r2SCAN gives the Nb3As(321) surface in No. 223 a surface energy per unit area of 2.01 J m⁻².